First-principles data

formula, symmetry, functional, bulk modulus K [GPa]
Y2Ni2Cu3, C2/m, PBEsol, 109
Cu3AsTe4, Pmn21, PBEsol, 60
ordered Sn0.5Ge0.25Si0.25, Ama2, PET-OMat-S (machine-learned potential), 46
Ca2AuGa, Amm2, PET-OMAD-S (machine-learned potential), 42
Sc6S5, C2/m, PBEsol, 97
VMo4, C2/m, MACE-MPA-0 (machine-learned potential), 296
Ti12Al6CN5, P-31m, PET-OMat-S (machine-learned potential), 141
Rb2PdH4, I4/mmm, PET-OMAD-S (machine-learned potential), 14
MgAl2S4 (magnesium thioaluminate), I-42m, PBEsol, 44
Sc4Ge3, I-43d, PET-OMAD-S (machine-learned potential), 81
CaMgYZn, P4mm, PET-OMAD-S (machine-learned potential), 38
In2GaAlSe6, C2/c, PBEsol, 28